First-principles data

Crystal  Space group  Case  Functional  Remark  Result
aniline adsorbed on bare monoclinic WO3(001)  -  coverage 0.92 per nm², intact  r2SCAN+rVV10  -  Bader net charge on the adsorbed molecule or its fragments 0.15 e; change in vacuum level on adsorption -0.64 eV
dissociation of an isolated GeF₃Br molecule into GeF₃ and Br⁻ upon capture of a free electron  -  -  r2SCAN-D4//ωB97X-D3(BJ)  not checked against measurements  thermochemical threshold Eth(0 K) 0.04 eV
In/Ta co-substituted Pca2₁ ZrO₂ (In on 12.5% of cation sites, Ta on 12.5% of cation sites)  -  stress-free, single Zr₂₄In₄Ta₄O₆₄ special quasirandom structure, collective polarization reversal through the Pbcm intermediate with oxygen crossing the cation planes  PBEsol  the same calculation in r2SCAN+rVV10 missed its lab check; real films switch at far lower fields  intrinsic coercive field for forward switching, from the steepest slope of the energy path 16.3 MV/cm; intrinsic coercive field from max. dE/dP along the path, backward switching 14.3 MV/cm
beta-trisilicon tetranitride  P6₃/m  pair made of C substituting for Si and C substituting for Si, charge +1, Cs symmetry, local vibrational mode: the highest of 5, mainly a stretch of N-C  r2SCAN  -  harmonic isotopic shift Δν of the doubly labelled ¹³C₂ defect relative to the ¹²C₂ defect -31.1 cm^-1; isotopic shift in harmonic frequency on replacing ¹⁴N with ¹⁵N at a site 1.37 Å from the defect's C -10.8 cm^-1